First-principles data

formula & symmetry & functional & result \\
\hline
CaMgAg & Cmcm & r²SCAN & 4d orbital population per Ag atom (occupied states) 9.9; E$_F$-referenced center of mass of the occupied Ag 4d partial DOS -5.16 eV \\
WAlGe & Fdd2 & r²SCAN & 5d orbital population per W atom (occupied states) 5.3; E$_F$-referenced center of mass of the occupied W 5d partial DOS -2.74 eV; 3p orbital population per Al atom (occupied states) 2.1; E$_F$-referenced center of mass of the occupied Al 3p partial DOS -4.80 eV; 4s orbital population per Ge atom (occupied states) 1.2; E$_F$-referenced center of mass of the occupied Ge 4s partial DOS -9.45 eV \\
Ta$_2$CoB$_2$ & Immm & r²SCAN & 5d orbital population per Ta atom (occupied states) 3.9; E$_F$-referenced center of mass of the occupied Ta 5d partial DOS -3.06 eV; 3d orbital population per Co atom (occupied states) 7.7; E$_F$-referenced center of mass of the occupied Co 3d partial DOS -2.33 eV; 2p orbital population per B atom (occupied states) 2.6; E$_F$-referenced center of mass of the occupied B 2p partial DOS -4.11 eV \\
KBS$_4$O$_{14}$ & Cc & r²SCAN & 3p orbital population per K atom (occupied states) 6.0; occupied K 3p band center relative to the valence band maximum -9.84 eV; 2p orbital population per B atom (occupied states) 1.1; occupied B 2p band center relative to the valence band maximum -7.45 eV; 3p orbital population per S atom (occupied states) 1.4; occupied S 3p band center relative to the valence band maximum -6.41 eV \\
SrYInCl$_6$ & P$\bar{3}$1c & r²SCAN+rVV10 & 4d orbital population per Y atom (occupied states) 1.6; 5s orbital population per In atom (occupied states) 2.0; occupied In 5s band center relative to the valence band maximum -1.81 eV; 5p orbital population per In atom (occupied states) 0.7; 3p orbital population per Cl atom (occupied states) 5.6; occupied Cl 3p band center relative to the valence band maximum -2.72 eV \\
NiAgIn & Cmcm & r²SCAN & 5p orbital population per In atom (occupied states) 2.5; E$_F$-referenced center of mass of the occupied In 5p partial DOS -3.70 eV \\
Sc3ZrCo2 & Pmc21 & r²SCAN & 3d orbital population per Sc atom (occupied states) 1.9; E$_F$-referenced center of mass of the occupied Sc 3d partial DOS -1.44 eV; 4d orbital population per Zr atom (occupied states) 3.2; E$_F$-referenced center of mass of the occupied Zr 4d partial DOS -1.76 eV; 3d orbital population per Co atom (occupied states) 8.0; E$_F$-referenced center of mass of the occupied Co 3d partial DOS -1.50 eV \\
CaLaPt$_8$Ga$_2$ & P6/mmm & r²SCAN & 5d orbital population per La atom (occupied states) 1.9; E$_F$-referenced center of mass of the occupied La 5d partial DOS -3.13 eV; 4f orbital population per La atom (occupied states) 0.2; E$_F$-referenced center of mass of the occupied La 4f partial DOS -2.03 eV; 5d orbital population per Pt atom (occupied states) 9.0; E$_F$-referenced center of mass of the occupied Pt 5d partial DOS -3.26 eV \\